Task: estimate the HSE06 result for Ag on Ga's site in CuAu-I ordered InGaAs2 in P-4m2 (an ordered alloy, in its lowest form at each charge) (remark: a charge isn't stable at this strain; not checked against measurements).
Answer: change in formation energy at +2% biaxial strain in the (001) plane (charge -2, Fermi level at the valence band top) -58 meV